DFT results

## KAsO2 (potassium arsenite) (R-3m, no. 166)
RPBE results
hole eff. mass (directional harmonic avg.): 2.232 m_e

## Cu2ClI (P3m1)
GFN1-xTB (tight binding) results
hole eff. mass (directional harmonic avg.): 1.160 m_e
Hill shear modulus: 14.76 GPa
E_Hill: 40.53 GPa
stiffness matrix element C11: 75.85 GPa
stiffness matrix element C12: 42.83 GPa

## 21R-silicon carbide, +0.75% uniaxial strain parallel to [1-100]
GFN1-xTB (tight binding) results
hole eff. mass (directional harmonic avg.): 0.922 m_e
experiment: unstrained SiC (4H, P63mc): hole mass = 1 m_e (density-of-states)

## Sn6C5Ge (P31m)
DFT-LDA results
hole eff. mass (directional harmonic avg.): 0.165 m_e

## Y3TlZnP4 (P-43m)
DFT (PBE) results
hole eff. mass (directional harmonic avg.): 0.816 m_e

## W2Se3S, sheet, +2% biaxial strain in its plane
DFT (PBE) results
remark: doubtful
hole eff. mass (directional harmonic avg.): 2.373 m_e

## Zr2SrPbO6 (Cmmm, no. 65)
MS2 results
hole eff. mass (directional harmonic avg.): 0.520 m_e

## CsCl-type cesium auride, under uniaxial strain of +2.4% in the [001] direction, other dimensions fixed
DFT (PBE) results
hole eff. mass (directional harmonic avg.): 0.245 m_e
strain-induced change in total energy: 1.387 meV/atom
tension-positive uniaxial stress: 0.440 GPa

## ordered Mg0.5Zn0.5O (Pm, no. 6), -2% (010) biaxial strain
vdW-DF-cx results
hole eff. mass (directional harmonic avg.): 0.946 m_e

## MoW2O9 (Cmmm, no. 65), +1.6% (100) biaxial strain
DFT (PBE) results
remark: doubtful: the gap is so narrow that the bands may be inverted
hole eff. mass (directional harmonic avg.): 1.954 m_e

## TiSiO4 (Cmmm)
DFT (r2SCAN) results
hole eff. mass (directional harmonic avg.): 1.750 m_e

## BiCuF4 (R-3m, no. 166)
DFT (r2SCAN) results
remark: doubtful
hole eff. mass (directional harmonic avg.): 6.666 m_e